First-principles data

| Crystal | Method | Remark | Result |
|---|---|---|---|
| a-Si0.31C0.53O0.1H0.06 (ρ = 2.655 g/cm³) | r2SCAN+rVV10 | a learned potential made the glass | Cahill-Pohl minimum thermal conductivity at 300 K 1.6 W/(m K); Cahill-Pohl minimum thermal conductivity at high temperature 2.5 W/(m K); longitudinal speed of sound 9.85 km/s; transverse speed of sound 5.74 km/s |
| a-Si-H (42 at.% H, balance Si, ρ = 1.818 g/cm³) | r2SCAN with HSE06's shift | a learned potential made the glass; this method failed a lab check: refractive index | refractive index at 633 nm 3.011 |